GaNiIr2 (space group Fm-3m), ruthenium dopant on an iridium site, on 1 of 16 sublattice sites
functional: SCAN+rVV10
remark: doubtful: the cells may be in different spin or electronic states, so their differences needn't come from the stated change
density of states within about 0.4 eV of the Fermi level: 0.557 states/eV per atom
spin polarisation near the Fermi level: -31.94 %
net spin moment of the cell: 15.03 μB
largest spin moment on one atom: 1.214 μB